HSE06 hybrid DFT gives In substituting for Ge (5-fold site) in ThIr2Ge2 [Cmme] (1 in 12) a mean density of states in a window of roughly ±0.4 eV centred on E<sub>F</sub> of 0.381 states/eV per atom.
r2SCAN meta-GGA predicts that scandium substituting for titanium in TiV<sub>5</sub>W<sub>2</sub> [I4/mmm] (1 in 4) has a mean density of states in a window of roughly ±0.4 eV centred on E<sub>F</sub> of 1.356 states/eV per atom.
AM05 predicts that TiAl3 [I4/mmm] has a mean density of states in a window of roughly ±0.4 eV centred on E<sub>F</sub> of 0.389 states/eV per atom.
r2SCAN meta-GGA predicts that YIn<sub>3</sub>Te<sub>4</sub> [R-3m] has a mean density of states in a window of roughly ±0.4 eV centred on E<sub>F</sub> of 0.274 states/eV per atom.
r2SCAN meta-GGA predicts that Nb<sub>2</sub>TaMo<sub>5</sub>W [Cm] has a mean density of states in a window of roughly ±0.4 eV centred on E<sub>F</sub> of 0.496 states/eV per atom and a mixing enthalpy with respect to C2/m Nb<sub>2</sub>TaW<sub>6</sub> and C2/m Nb<sub>2</sub>TaMo<sub>6</sub> of -4.108 meV per atom.
HSE06 hybrid DFT predicts that ScPt<sub>2</sub>Si<sub>2</sub> [P4/nmm] has a mean density of states in a window of roughly ±0.4 eV centred on E<sub>F</sub> of 0.367 states/eV per atom.
r2SCAN+rVV10 gives ZrZnInAl [Pmmm] a mean density of states in a window of roughly ±0.4 eV centred on E<sub>F</sub> of 0.255 states/eV per atom.
r2SCAN meta-GGA predicts that Pt substituting for Pd (site 1 of 7) in Mo3Pd13 [Amm2] (1 in 26) has a mean density of states in a window of roughly ±0.4 eV centred on E<sub>F</sub> of 0.851 states/eV per atom.